Simulation summary

Calculations on an orthorhombic Hf0.5Zr0.5O2 MIM capacitor with (111)-oriented TiN electrodes, 5.6 added O atoms per nm² and one Zr replaced by Si (host: orthorhombic Hf0.5Zr0.5O2, site coordination: 6 O, separation from the outer electrode plane at interface 2: 3.2 Å, density: 6.3×10¹³ cm⁻²) with r2SCAN (remark: one site in one model) yield a number of Bader electrons that the electrode gains from the defect of 0.02, a length of the Si atom's shortest bond, to O of 1.62 Å and a Bader charge of the Si atom of 3.31 e.
Calculations on an O vacancy in a stack of monoclinic HfO2(010) between TiN(001) electrodes (4.4 Å from the electrode's outer plane at interface 1, in the monoclinic HfO2, at a site bonded to 4 Hf, 9.4×10¹³ per cm²) with r2SCAN (remark: one site in one model) yield a number of Bader electrons that the electrode gains from the defect of 0.02 and a shortest distance across the vacancy, Hf-Hf of 3.18 Å.